{"compound": "Br2 Cl1 Sc1", "space_group": "C2/m", "method": "LDA", "V/N [Å³/atom]": 27}